Calculated properties

| Compound | Space group | Case | Functional | DMFT refractive index n in the long-wavelength limit |
|---|---|---|---|---|
| VCrNi2O6 | No. 146 | double counting: following, bands: r2scan, kelvin: 600, wavelength: 633 | r2SCAN+DMFT at 600 K with no U on the anions, paramagnetic, at long wavelengths | 2.51 |